{"formula": "Ta₄CuGa", "sg": "P4/mcc", "case": "neutral copper antisite on the gallium site (Cu_Ga), simulation box of 24 atoms", "xc": "DFT (PBEsol)", "DOS near E_F (about ±0.4 eV) [states/eV per atom]": 0.754}